First-principles data

* the reaction Ni(dmap)* + O* → Ni(CH3N(CH3)CH2C(CH3)O)* + OH* on Ni(111), dmap: 1-dimethylamino-2-propoxide: rev-vdW-DF2 (remark: this method puts whole depositions too far uphill) reaction energy with each species adsorbed separately 0.33 eV
* 2H-tungsten(IV) selenide, La atom occupying a W lattice site, Δμ_i = 0 for all elements, relative to the elemental phases: hybrid DFT (HSE06) (remark: not converged with the cell's size; a hybrid suits this metal reservoir poorly; not checked against measurements) charge-state 0 formation energy (E_F at the VB maximum) 1.23 eV, charge-state -2 formation energy (E_F at the VB maximum) 2.51 eV
* pair of neutral Os and Pb atoms in vacuum, most stable electronic state found, E = 0 for the dissociated atoms: scalar-relativistic Hartree-Fock (remark: not checked against measurements; lacks spin-orbit coupling, which matters here) interatomic potential at 2 Å 5.315 eV, interatomic potential at 2.2 Å 1.454 eV, interatomic potential at 2.4 Å -0.130 eV
* clean 2×1-reconstructed Si(001) surface containing rebonded SB steps, reaction Si2H6(g) → Si2H5* + H* (dissociative adsorption) at two neighbouring rebonded atoms at a step's foot (bare Si and bare Si), 4.73 nm² supercell: RPBE//r²SCAN+rVV10 (remark: r2SCAN+rVV10 missed its lab check on barriers; a structure isn't fully relaxed; its electronic state is in doubt; the steps were kept buckled, though a level form with spins is lower in some methods) activation energy for the back reaction 1.93 eV
* a-InGaZnO4 model prepared by cooling at 270 K/ps, O atom (bonded to 3 In; 3.69 Å from the defect) at an O vacancy holding one H (charge -1; as H on metal; the missing O was bonded to 1 In, 1 Ga and 2 Zn; nearest metals Zn at 1.7 Å, Zn at 1.8 Å, Ga at 1.8 Å, In at 2.6 Å and Zn at 3.3 Å): HSE06 on r²SCAN geometries (remark: such values missed their lab check; a learned potential made the glass; it may ionize in a larger cell; metals trap two of the electrons, and in HSE06 such forms are almost never as stable as charge +1) NQCC C_Q for ¹⁷O 5.06 MHz
* initially unpassivated, dimerized germanium (100) in the buckled p(2×2) structure, after adsorbing 4.7 bromine atoms per nm², 1.28 nm² supercell: r²SCAN+rVV10 number of broken back bonds per cell 0.0
* p(2×1)-O/Mo(110) (0.5 ML, threefold hollow), F atom (bonded to C; one of 6 alike) of intact adsorbed hexafluoroacetylacetone (enol), areal coverage of 0.89 per square nanometer: RPBE ΔSCF on r²SCAN+rVV10 geometries (remark: not checked against measurements; at best metastable, as a reacted form is lower) core-level F 1s binding-energy shift (relative to F bonded to C in gaseous Hhfac, 1.32 Å from its heavy neighbour, after adding the adsorbate-free surface's work function) -1.88 eV
* bcc Mo(110) / D019 Al3Y(0001) junction, layers listed bottom to top, 20:4 commensurate supercell, up to 2.4% strain, close-packed directions misaligned by 24° between successive crystals: PBEsol + Landauer transport (remark: the same calculation in r2SCAN missed its lab check on sharp joins of pure metals; an idealized interface) area-specific resistance 1.91 fΩ m², mean probability of electron backscattering into the lower Mo for incidence from that side 74.7 %, mean electron reflection probability, upper Al3Y side 43.8 %, specific Landauer conductance (per unit area) 0.3095 ×10¹⁵ S/m²